Zr4OsRu3Fe4Sn4 [P-43m]
functional: PET-OMat-S (machine-learned potential)
energy of mixing ΔE_mix (reference states: ZrRuFeSn and ZrOsFeSn, both in space group P-43m): 0.434 meV atom⁻¹
isotropic Poisson ratio (VRH): 0.268
polycrystalline longitudinal sound velocity: 5.417 km s⁻¹
polycrystalline shear wave velocity: 3.051 km s⁻¹
Debye temperature from elastic wave velocities: 399.6 K